First-principles data

r²SCAN ΔSCF run on a-InGaZnO4 obtained at a quenching rate of 270 K ps⁻¹, random atom, without defects (remark: not checked against measurements; a learned potential made the glass) finished: mean O 1s core-level binding-energy shift over the 7 sites bonded to 1 In, 1 Ga and 2 Zn (relative to the O mean in the defect-free film) = 0.22 eV, average O 1s BE shift for the 3 sites with 1 In and 2 Zn nearest neighbors (vs. the O mean in the defect-free film) = -0.85 eV, average O 1s BE shift for the 5 sites with 1 In and 3 Zn nearest neighbors (vs. the O mean in the defect-free film) = -0.04 eV, mean Zn 2p core-level binding-energy shift over 16 sites (relative to the Zn mean in the defect-free film) = -0.05 eV, Zn 2p chemical shift with respect to the average Zn 2p binding energy in the defect-free film, lowest of 16 sites = -0.53 eV, Zn 2p core-level binding energy shift relative to the Zn average in the defect-free film (maximum over 16 sites) = 0.55 eV